Simulation summary

Crystal	Symmetry	System	Theory	Computed energy gap [eV]
AgPN2	I-42d	-	DD-RSH-CAM	4.00
AlInGa2As4	#6	1/1 superlattice	HSE	1.05
Fe4Pt6CoNi	#123	2/2 superlattice	r²SCAN	0.00
Y2PtAl	#38	-	WC	0.00